DFT results

Calculations on NiCrBaAs<sub>2</sub> (space group I-4m2) (+2.4% biaxial strain in the (100) plane) with r2SCAN (remark: doubtful) yield a density of states within about 0.2 eV of the Fermi energy of 0.362 states/eV per atom, a spin polarization around the Fermi energy of 95.19 %, a max. atomic spin moment m<sub>s</sub> of 2.937 μ_B, an elastic strain energy of 10.08 meV/atom and an average in-plane stress (tensile positive) of 3.066 GPa. Calculations on CaRh3InGe (space group P-6m2) with WC (remark: doubtful) yield a density of states within about 0.2 eV of the Fermi energy of 0.661 states/eV per atom. With r2SCAN-L, we obtain for HfN (space group P6<sub>3</sub>/mmc) (on the lattice of NbN) a density of states within about 0.2 eV of the Fermi energy of 0.316 states/eV per atom and a Fermi velocity averaged over the Fermi surface of 5.293 10⁵ m/s. Calculations on FeSi-type GaPd (on the lattice of PdAl) with TM yield a density of states within about 0.2 eV of the Fermi energy of 0.267 states/eV per atom. With r2SCAN, we obtain for ZnLiBa<sub>4</sub> (space group P4/mmm) a density of states within about 0.2 eV of the Fermi energy of 1.143 states/eV per atom. With HSE06, we obtain for hcp Fe (space group P6<sub>3</sub>/mmc) (+0.75% biaxial strain in the (11-20) plane) a density of states within about 0.2 eV of the Fermi energy of 0.808 states/eV per atom, a Fermi velocity averaged over the Fermi surface of 5.328 10⁵ m/s, an elastic strain energy of 1.615 meV/atom and an average in-plane stress (tensile positive) of 4.582 GPa. With PBEsol, we obtain for HfAu4Al3 (space group P4/mmm) a density of states within about 0.2 eV of the Fermi energy of 0.250 states/eV per atom, an isotropic shear modulus μ (Hill approximation) of 30.09 GPa, an aggregate Young's modulus Y (VRH) of 84.44 GPa, an elastic constant C<sub>11</sub> of 195.8 GPa, an elastic constant C<sub>12</sub> of 103.9 GPa and an elastic constant C<sub>13</sub> of 131.6 GPa. With HSE06, we obtain for Pt<sub>2</sub>IrW<sub>3</sub> (space group P4/mmm) (on the lattice of Nb3IrPt2) a density of states within about 0.2 eV of the Fermi energy of 0.441 states/eV per atom.